Task: estimate the optB88-vdW on rev-vdW-DF2 geometries result for an ordered monolayer of the silanetriol C11H24O3Si (O-H* + R-Si(OH)3 → O-Si(OH)2R* + H2O, R = undec-10-enyl) on α-quartz SiO2(0001) with 9.7 geminal silanols per nm² (3.25 molecules per nm², 2 per cell) (remark: this kind of calculation missed its lab check; such changes were mostly too negative; the silanes aren't cross-linked; includes a rearrangement of the surface).
Answer: change in work function on coating (the step in the vacuum level, with no band bending) -0.56 eV

Q: What does ωB97M-V//ωB97X-D3(BJ) give for gaseous ZrF3(NCMe) (name: (acetonitrile)trifluorozirconium) (remark: not checked against measurements)?
A: The adiabatic ionization energy is 5.53 eV.

Q: What does ωB97M-V without VV10//ωB97X-D3(BJ) give for gaseous CFBrI2 (name: bromofluorodiiodomethane)?
A: The dipole moment is 0.79 D.

Task: estimate the r2SCAN with HSE06 band edges + a polaron self-interaction correction result for the Nb_C defect in 4H-carborundum (on the 2a site with 4 Si neighbours at a mean 1.89 Å, in the growth that favours it most, with chemical potentials relative to the elements of -1.08 eV for Nb and -0.33 eV for C) (remark: not converged with the cell's size; not checked against measurements).
Answer: formation energy with Fermi level at valence band top (charge 0) 9.71 eV